Simulation summary

formula, space group, case, theory, remark, result
gallium nitride (GaN), -, "F interstitial defect complexed with a Ga vacancy defect, net spin 1 μB at charge +1 and 2 μB at charge 0", HISS, the spin is unsure; may be a broken-symmetry spin state; the same atoms are lower as another defect; such values missed their lab check, emission width at 0 K (electron capture at charge +1) 0.42 eV; emission width at 0 K (hole capture at charge 0) 0.44 eV
diamond cubic Si, Fd-3m, "As on Si's site next to interstitial N, net spin 0 μB at charge +2 and 1 μB at charge +1", HISS, one charge is never the lowest (negative U); the pair isn't bound at some charges; such values missed their lab check, emission width at 0 K (electron capture at charge +2) 0.07 eV; emission width at 0 K (hole capture at charge +1) 0.16 eV
monoclinic hafnium oxide, P2_1/c, "Cu interstitial defect complexed with Sc substituting for Hf, net spin 0 μB at charge +2 and 1 μB at charge +1", HISS, such values missed their lab check, emission width at 0 K (electron capture at charge +2) 0.63 eV
4H-silicon carbide, -, "Si vacancy defect complexed with antisite C on the Si sublattice, on the hexagonal site of Si and the quasi-cubic site of Si, net spin 3 μB at charge -1 and 2 μB at charge -2", HISS, the spin is unsure; such values missed their lab check, emission width at 0 K (electron capture at charge -1) 0.41 eV; emission width at 0 K (hole capture at charge -2) 0.41 eV
sapphire (alumina), -, "O vacancy defect complexed with La substituting for Al, net spin 1 μB at charge -1 and 0 μB at charge -2", r²SCAN, the spin is unsure; a lower electronic state was found; one charge would lose its carrier to a band; such values missed their lab check, emission width at 0 K (hole capture at charge -2) 0.66 eV